Calculated properties

1. Lu3NbO7 in No. 62: r2SCAN lowest optical phonon frequency at Γ (imaginary shown as negative) 37.26 cm-1, mean electronic dielectric constant ε_∞ 4.517, n_avg (long-wavelength limit, mean over directions) 2.125
2. Ni5TlP in No. 123: PBEsol lowest optical phonon frequency at Γ (imaginary shown as negative) 103.6 cm-1
3. C32H30O8S2 in P-1, at 0.5 GPa: rVV10 lowest optical phonon frequency at Γ (imaginary shown as negative) 37.01 cm-1
4. SiO2 in P21/c, -3% biaxial strain in the (001) plane, other dimensions held: PBEsol lowest optical phonon frequency at Γ (imaginary shown as negative) -32.34 cm-1, mean electronic dielectric constant ε_∞ 2.193, n_avg (long-wavelength limit, mean over directions) 1.481; vs observed: unstrained SiO2 (amorphous): electronic permittivity = 2.25, refractive index = 1.458 (visible)
5. Li2MoSe4 in No. 227: PBEsol+U lowest optical phonon frequency at Γ (imaginary shown as negative) 45.00 cm-1
6. InAlSb2 in No. 160, (0001) in-plane biaxial strain of +2%: r2SCAN lowest optical phonon frequency at Γ (imaginary shown as negative) 42.88 cm-1
7. CaZrTeO6 in No. 149: BEEF-vdW lowest optical phonon frequency at Γ (imaginary shown as negative) 83.79 cm-1
8. CoPt5 in No. 38: EAM (force field) lowest optical phonon frequency at Γ (imaginary shown as negative) 55.58 cm-1